Calculated properties

At the DFT (PBE) level, LuAl2B6 (space group Immm) shows a shear modulus of elasticity of 115 GPa and a tensile modulus of 284 GPa. According to r2SCAN meta-GGA, orthorhombic NiGe has a shear modulus of elasticity of 71.2 GPa and a tensile modulus of 184 GPa. According to r2SCAN meta-GGA, EuPt2Cd2 (space group I4/mmm, #139) has a shear modulus of elasticity of 22 GPa and a tensile modulus of 60 GPa. At the r2SCAN meta-GGA level, Ti2TcSn (space group Fm-3m) shows a cell volume per atom of 17 Å³/atom.